N_Se in free-standing puckered monolayer SnSe
functional: rev-vdW-DF2
remark: a carrier spreads over the cell; not checked against measurements
defect formation energy in the neutral charge state, with chemical potentials set by N2 gas and solid Se: 2.32 eV

substitutional Te on the S site in freestanding 1T-PtS2 monolayer
functional: rev-vdW-DF2
remark: not checked against measurements
formation enthalpy of the neutral defect relative to solid Te and α-S: 0.33 eV

substitutional CH at the Te site in a freestanding GaTe monolayer
functional: r²SCAN+rVV10
remark: a lower bound, as the guest's own compounds aren't counted; not checked against measurements
formation energy for q = 0, Ga-rich, with μ_C set by graphite and μ_H by H2 gas: 1.72 eV
formation energy for q = 0, Te-rich, with μ_C set by graphite and μ_H by H2 gas: 2.43 eV

carbon atom replacing sulfur in a free-standing 2H-WS2 monolayer
functional: rev-vdW-DF2
remark: a lower bound, as the guest's own compounds aren't counted; not checked against measurements
neutral formation energy, W-rich, with C from graphite: 2.41 eV
neutral formation energy, S-rich, with C from graphite: 3.65 eV

platinum atom replacing molybdenum in a free-standing 2H-MoTe2 monolayer
functional: HSE06 hybrid DFT
remark: a hybrid suits the metal reservoir poorly; not checked against measurements
neutral defect formation energy E_f with respect to fcc platinum and bcc molybdenum: 1.70 eV

Fe on Mo's site beside a vacancy of S in free-standing monolayer 2H-MoS2
functional: rev-vdW-DF2
remark: not checked against measurements
formation energy when neutral (from bcc Fe, bcc Mo and α-S): 4.41 eV

h-BN (monolayer, free-standing), defect: Y_N
functional: r²SCAN+rVV10
remark: the same atoms are lower as another defect; not checked against measurements
formation energy when neutral (from hcp Y and N2 gas): 9.81 eV

W on Pt's site in free-standing monolayer 1T-PtSe2
functional: rev-vdW-DF2
remark: a lower bound, as the guest's own compounds aren't counted; not checked against measurements
energy of formation when neutral, platinum-rich, taking tungsten from its bcc crystal: 1.43 eV
energy of formation when neutral, selenium-rich, taking tungsten from its bcc crystal: 0.55 eV

substitutional Te on the S site in freestanding 1T-ZrS2 monolayer
functional: r²SCAN+rVV10
remark: a lower bound, as the guest's own compounds aren't counted; not checked against measurements
formation enthalpy of the neutral defect in the Zr-rich limit, with the Te chemical potential set by solid Te: -1.40 eV
formation enthalpy of the neutral defect in the S-rich limit, with the Te chemical potential set by solid Te: 1.20 eV

ruthenium ad-atom on a single freestanding sheet of 2H-phase MoSe2
functional: HSE06 hybrid DFT
remark: the same atoms are lower as another defect; a hybrid suits the metal reservoir poorly; not checked against measurements
E_form of the neutral defect relative to bulk hcp Ru: 3.67 eV

Al on Se's site in free-standing monolayer 2H-WSe2
functional: r²SCAN+rVV10
remark: a lower bound, as the guest's own compounds aren't counted; not checked against measurements
energy of formation when neutral, tungsten-rich, taking aluminum from its fcc crystal: 3.00 eV
energy of formation when neutral, selenium-rich, taking aluminum from its fcc crystal: 3.81 eV

Hf atom at an interstitial site inside a suspended 1T-HfS2 monolayer
functional: r²SCAN+rVV10
remark: depends on the cell's size; a carrier spreads over the cell; the same atoms are lower as another defect; not checked against measurements
E_form of the neutral defect relative to bulk hcp Hf: 2.17 eV
E_form of the neutral defect, Hf-rich: 2.17 eV
E_form of the neutral defect, S-rich: 7.37 eV

V_S + V_S (adjacent, same plane) in freestanding 1L GaS
functional: rev-vdW-DF2
remark: not checked against measurements
neutral formation energy referenced to α-S: 5.20 eV
E_form of the neutral defect, Ga-rich: 2.64 eV
E_form of the neutral defect, S-rich: 5.20 eV

a vacancy of Pd in free-standing monolayer PdSe2 (pentagonal)
functional: r²SCAN+rVV10
remark: not checked against measurements
formation energy for charge state q = 0, with μ_Pd from face-centered cubic Pd: 2.18 eV
E_form of the neutral defect, Se-rich: 1.67 eV
E_form of the neutral defect, Pd-rich: 2.18 eV

freestanding 1T-SnS2 monolayer with one Sn vacancy
functional: rev-vdW-DF2
remark: the same atoms are lower as another defect; depends on the cell's size; not checked against measurements
neutral formation energy referenced to α-Sn: 3.87 eV
E_form of the neutral defect, Sn-rich: 3.87 eV
E_form of the neutral defect, S-rich: 2.76 eV

S_Sn in free-standing puckered monolayer SnS
functional: rev-vdW-DF2
remark: the same atoms are lower as another defect; not checked against measurements
formation energy when neutral (from α-S and α-Sn): 1.96 eV
E_form of the neutral defect, Sn-rich: 2.80 eV
E_form of the neutral defect, S-rich: 1.13 eV

P_Se in free-standing monolayer InSe
functional: HSE06 hybrid DFT
remark: not checked against measurements
formation energy when neutral (from black P and solid Se): 2.05 eV

B-for-P substitution in suspended monolayer black phosphorus
functional: r²SCAN+rVV10
remark: not checked against measurements
formation energy when neutral (from α-B and black P): 0.70 eV
formation energy when neutral (with P from the monolayer itself and the rest from the elements): 0.79 eV

O2-substituted 1T-ZrSe2 single layer, O2 on the Se sublattice, free-standing
functional: r²SCAN+rVV10
remark: depends on the cell's size; the same atoms are lower as another defect; not checked against measurements
defect formation energy in the neutral charge state, with chemical potentials set by O2 gas and solid Se: -4.49 eV

S at the Mo site of a free-standing 2H-phase Janus MoSSe monolayer
functional: HSE06 hybrid DFT
remark: not checked against measurements
formation energy when neutral (from α-S and bcc Mo): 6.48 eV

Zn_Sn in free-standing monolayer SnO
functional: HSE06 hybrid DFT
remark: a lower bound, as the guest's own compounds aren't counted; not checked against measurements
uncharged-defect formation energy (Sn-rich, μ_Zn from bulk hcp Zn): 0.05 eV
uncharged-defect formation energy (O-rich, μ_Zn from bulk hcp Zn): -2.30 eV

O_Se in free-standing monolayer GaSe
functional: r²SCAN+rVV10
remark: not checked against measurements
defect formation energy in the neutral charge state, with chemical potentials set by O2 gas and solid Se: -1.39 eV

in-plane V_Se–V_Se divacancy in free-standing monolayer 1T-SnSe2
functional: rev-vdW-DF2
remark: depends on the cell's size; a carrier spreads over the cell; not checked against measurements
energy of formation when neutral, from solid selenium: 1.51 eV
E_form of the neutral defect, Sn-rich: 0.70 eV
E_form of the neutral defect, Se-rich: 1.51 eV

substitutional Te on the Se site in freestanding 1T-HfSe2 monolayer
functional: HSE06 hybrid DFT
remark: a lower bound, as the guest's own compounds aren't counted; not checked against measurements
formation enthalpy of the neutral defect in the Hf-rich limit, with the Te chemical potential set by solid Te: -1.47 eV
formation enthalpy of the neutral defect in the Se-rich limit, with the Te chemical potential set by solid Te: 0.85 eV